Simulation summary

## Ru(Me-amd) adsorbed on Ru(10-15), Me-amd: N,N'-dimethylacetamidinate
rev-vdW-DF2 results
shortest bond from adsorbate Ru to surface Ru: 2.45 Å
shortest adsorbate-to-substrate N–Ru bond distance: 2.10 Å
r_max(C–N), adsorbate-internal bonds: 1.48 Å
r(C–C) within the adsorbate: 1.50 Å
intra-adsorbate Ru–N bond length: 2.14 Å